DFT results

At the DD-RSH-CAM with spin-orbit coupling level, α-La₂S₃ shows a calculated lowest direct band-to-band transition energy minus band gap in DD-RSH-CAM of 0.00 eV.